Cs2TlSbCl6 (Fm-3m); r²SCAN; electron effective mass m* 0.38 m_e
IrAsSe (Pca21); r²SCAN with spin-orbit coupling; single-axis share of the spin texture at the conduction band minimum in r²SCAN 85 %; spin splitting at the bottom of the conduction band with the r2SCAN meta-GGA 10 meV; spin splitting at the top of the valence band with the r2SCAN meta-GGA 58 meV; r2SCAN Rashba coefficient α$_{R}$ at the CBM 0.23 eV Å; valley splitting Δ$_{v}$ of the valence band edge at the r²SCAN level 0.000 meV
nitrosonium hexafluorophosphate (R3); optB86b-vdW; theoretical smallest valence-to-conduction band separation at the same k-point 1.70 eV
thallium(III) arsenate (I$\bar{4}$); r²SCAN; largest principal effective mass of holes 3.87 m_e; splitting between the top two valence bands at the VBM 0.26 eV; minimum same-k energy spacing from the lowest conduction band to the next near the conduction band minimum 5.00 eV; minimum energy spacing between the highest and second-highest valence bands near the band edge 0.21 eV
InCr3Se6 (R-3); r²SCAN; atomic volume 22 A^3/atom
GeOsS (Pmn2$_{1}$); PBEsol, of the electrons alone; RI 4.355; birefringence Δn 0.622
Cs$_{3}$RbAgI$_{3}$ (R$\bar{3}$m), no spin; r²SCAN+rVV10; atomic volume 45 A^3/atom
AuInBi (F$\bar{4}$3m); r²SCAN; crystallographic density D$_{x}$ 10.82 g/cm³; ΔE vs. competing phases 117 meV/atom; energy of cohesion 2.77 eV/atom; total DOS at the Fermi energy 0.58 per eV per atom
HfSn$_{2}$S$_{6}$ (P$\bar{3}$1m); HSE; theoretical smallest valence-to-conduction band separation at the same k-point 1.75 eV
triclinic niobium trisulfide; r²SCAN+rVV10, averaged at 300 K; mean hole effective mass m$_{h}$* 2.08 m_e
Rb4Nb3SbO12 (R-3m); r²SCAN; magnetization M 0.0 μB per atom
LaGeSbO$_{6}$ (P312); r²SCAN; E$_{form}$ -2.4 eV/atom
NaMgHgBi (F$\bar{4}$3m); r²SCAN; ΔE vs. competing phases 72 meV/atom
BaCaCu$_{2}$Si$_{2}$ (P$\bar{3}$m1); r²SCAN; crystallographic density D$_{x}$ 4.44 g/cm³; ΔE vs. competing phases 53 meV/atom; energy of cohesion 3.90 eV/atom; total DOS at the Fermi energy 0.69 per eV per atom
rhombohedral copper scandium oxide; r²SCAN; electron effective mass m* 0.75 m_e
SrZnAsF (P4/nmm); r²SCAN, of the electrons alone; birefringence Δn 0.667; RI 2.614